DFT results

WPtCd (space group #129); HSE06; calculated band gap 0.0 eV
In4GaAs4P (space group Imm2); HSE06; volume 27 Å³/atom